Compound, Symmetry, System, Functional, Remark, Result
LaRuIrSi2, I-4m2, 193Ir Mössbauer spectrum, DFT-r2SCAN, -, quadrupolar splitting for Ir 1.35 mm/s; Vzz at the Ir nucleus 8.76 ×10²¹ V/m²; iridium electric field gradient (EFG) asymmetry parameter 0.00
Ga3AlO6, P-1, O_i center, DFT-HSE06, -, trap level Et − Ev (2+/1+) 0.40 eV; trap depth Ec − Et (2+/1+) 4.23 eV
Sm4N2S3, C2/m, -, DFT-r2SCAN, -, formation energy per atom -2.2 eV atom⁻¹
MnOsSb2O6, P21/c, -, r2SCAN+U, -, Os quadrupolar coupling constant CQ (absolute value) 326 MHz; highest Os NQR frequency 184 MHz
ZrIr2In7, I4/mmm, 193Ir Mössbauer resonance, DFT-r2SCAN, -, quadrupolar splitting for Ir -0.75 mm/s; Vzz at the Ir nucleus -4.85 ×10²¹ V/m²; iridium electric field gradient (EFG) asymmetry parameter 0.00
HfZr3O8, I-42m, v_Hf center, r2SCAN with HSE06 band edges, -, unpaired-electron count n_unp at a net charge of 0 0.00
NbO(AsO4), P4/n, "F_O center, 2c position, (x, y, z) = (0.25, 0.25, 0.73)", r2SCAN with HSE06 band edges, further charges may be stable, trap depth Ec − Et (1+/0) 0.74 eV
Fe5Pt, Cmmm, -, DFT-r2SCAN, -, Vzz at the Pt nucleus 3.39 ×10²¹ V/m²; platinum electric field gradient (EFG) asymmetry parameter 0.21